Computed values

With rSCAN, we obtain for PbSnS2 (Amm2, #38) (ε_biax = +1% in the (001) plane) an electron band mass of 0.22 mₑ.
With LDA, we obtain for NaMoIn2F6 (P4/mmm, #123) (67% unlike-species pairs, P4/mmm ordering) a total magnetic moment per atom of 0.30 μ_B/atom.
With r2SCAN+rVV10, we obtain for PbS2 (P6_3mc, #186) a Hill-averaged shear modulus GH of 17.43 GPa, a polycrystalline Young's modulus (Hill) of 44.73 GPa, an elastic stiffness c11 of 98.74 GPa, an elastic stiffness c12 of 36.61 GPa and an elastic stiffness c13 of 18.39 GPa.
With r2SCAN-L, we obtain for ZrCu4Zn (F-43m, #216) a formation energy per atom of -0.15 eV atom⁻¹.